Calculated properties

At the LDA level, rhombohedral RuAlCl6 in R-3m ([0001] axis strained uniaxially by -1%) (remark: not the ground state) shows a largest spin moment on one atom of 0.709 μB.